First-principles data

Compound, Symmetry, Case, Functional, Remark, Result
cerium tin oxide (CeSn3O8), P2/c, H interstitial defect (H_i), the study of a defect in HSE06 (with r²SCAN's lattice and size correction), -, "interstitial hydrogen's donor level below the conduction-band bottom, by HSE06 0.89 eV; defect's deepest level by HSE06, from the nearer band edge 0.89 eV; formation energy of interstitial H⁺ at the valence-band top, from H2 gas, by HSE06 -2.79 eV"
orthorhombic perovskite YGaO3, -, H interstitial defect (H_i), the study of a defect in HSE06 (on r²SCAN+rVV10's structures), -, "interstitial hydrogen's donor level below the conduction-band bottom, by HSE06 1.11 eV; defect's acceptor level by HSE06, above the valence-band top 4.81 eV; defect's deepest level by HSE06, from the nearer band edge 1.11 eV"
MgMo6Cl14, R-3, interstitial H, the study of a defect in HSE06 (with r²SCAN+rVV10's lattice and size correction), -, "interstitial hydrogen's donor level below the conduction-band bottom, by HSE06 1.63 eV; defect's acceptor level by HSE06, above the valence-band top 2.46 eV; defect's deepest level by HSE06, from the nearer band edge 1.63 eV; formation energy of interstitial H⁺ at the valence-band top, from H2 gas, by HSE06 0.23 eV"
gallium vanadium oxide (GaVO4), P3121, H interstitial defect (H_i), the study of a defect in HSE06 (with r²SCAN's lattice and size correction), -, "interstitial hydrogen's donor level below the conduction-band bottom, by HSE06 2.11 eV; defect's deepest level by HSE06, from the nearer band edge 2.11 eV; formation energy of interstitial H⁺ at the valence-band top, from H2 gas, by HSE06 -2.67 eV"
molybdenum oxide (MoO3), R3c, H interstitial defect (H_i), the study of a defect in HSE06 (with r²SCAN's lattice and size correction), -, "interstitial hydrogen's donor level below the conduction-band bottom, by HSE06 0.93 eV; defect's acceptor level by HSE06, above the valence-band top 3.68 eV; defect's deepest level by HSE06, from the nearer band edge 0.93 eV; formation energy of interstitial H⁺ at the valence-band top, from H2 gas, by HSE06 -2.76 eV"
YGaF6, R-3, interstitial H, the study of a defect in HSE06 (on r²SCAN+rVV10's structures), -, "interstitial hydrogen's donor level below the conduction-band bottom, by HSE06 2.88 eV; defect's acceptor level by HSE06, above the valence-band top 6.43 eV; defect's deepest level by HSE06, from the nearer band edge 2.88 eV"
ThTiO4, I41/a, interstitial H, the study of a defect in HSE06 (with r²SCAN's lattice and size correction), -, "interstitial hydrogen's donor level below the conduction-band bottom, by HSE06 1.53 eV; defect's acceptor level by HSE06, above the valence-band top 4.36 eV; defect's deepest level by HSE06, from the nearer band edge 1.53 eV; formation energy of interstitial H⁺ at the valence-band top, from H2 gas, by HSE06 -2.16 eV"
promethium tin oxide (Pm2Sn2O7), Fd-3m, H interstitial defect (H_i), the study of a defect in HSE06 (with r²SCAN+rVV10's lattice and size correction), 4f levels left out, "interstitial hydrogen's donor level below the conduction-band bottom, by HSE06 0.69 eV; defect's acceptor level by HSE06, above the valence-band top 3.86 eV; defect's deepest level by HSE06, from the nearer band edge 0.69 eV; formation energy of interstitial H⁺ at the valence-band top, from H2 gas, by HSE06 -1.70 eV"
sodium indium gallium oxide (Na5In2Ga3O10), C2/m, H interstitial defect (H_i), the study of a defect in HSE06 (with r²SCAN+rVV10's lattice and size correction), -, "interstitial hydrogen's donor level below the conduction-band bottom, by HSE06 0.15 eV; defect's acceptor level by HSE06, above the valence-band top 4.17 eV; defect's deepest level by HSE06, from the nearer band edge 0.15 eV; formation energy of interstitial H⁺ at the valence-band top, from H2 gas, by HSE06 -1.47 eV"
sodium neodymium aluminum oxide (NaNd3Al2O8), Amm2, H interstitial defect (H_i), the study of a defect in HSE06 (with r²SCAN's lattice and size correction), 4f levels left out, "interstitial hydrogen's donor level below the conduction-band bottom, by HSE06 1.12 eV; defect's acceptor level by HSE06, above the valence-band top 3.51 eV; defect's deepest level by HSE06, from the nearer band edge 1.12 eV; formation energy of interstitial H⁺ at the valence-band top, from H2 gas, by HSE06 -1.85 eV"
MgZnO2, R-3m, interstitial H, the study of a defect in HSE06 (on r²SCAN+rVV10's structures), -, "interstitial hydrogen's donor level below the conduction-band bottom, by HSE06 0.25 eV; defect's acceptor level by HSE06, above the valence-band top 4.28 eV; defect's deepest level by HSE06, from the nearer band edge 0.25 eV"
lithium gallium oxide (LiGaO2), Pnma, H interstitial defect (H_i), the study of a defect in HSE06 (on r²SCAN+rVV10's structures), -, "interstitial hydrogen's donor level below the conduction-band bottom, by HSE06 0.40 eV; defect's acceptor level by HSE06, above the valence-band top 5.19 eV; defect's deepest level by HSE06, from the nearer band edge 0.40 eV"
PdGe4O4, F-43m, H interstitial defect (H_i), the study of a defect in HSE06 (with r²SCAN+rVV10's lattice and size correction), -, "interstitial hydrogen's donor level below the conduction-band bottom, by HSE06 1.61 eV; defect's acceptor level by HSE06, above the valence-band top 1.91 eV; defect's deepest level by HSE06, from the nearer band edge 1.61 eV; formation energy of interstitial H⁺ at the valence-band top, from H2 gas, by HSE06 -0.52 eV"
LaInTi2Sb2O12, P312, H interstitial defect (H_i), the study of a defect in HSE06 (on r²SCAN's structures), -, "interstitial hydrogen's donor level below the conduction-band bottom, by HSE06 0.44 eV; defect's deepest level by HSE06, from the nearer band edge 0.44 eV"
NaLiNd7Al3O16, Cm, interstitial H, the study of a defect in HSE06 (in r²SCAN's lattice), 4f levels left out, "interstitial hydrogen's donor level below the conduction-band bottom, by HSE06 0.67 eV; defect's acceptor level by HSE06, above the valence-band top 3.51 eV; defect's deepest level by HSE06, from the nearer band edge 0.67 eV; formation energy of interstitial H⁺ at the valence-band top, from H2 gas, by HSE06 -2.39 eV"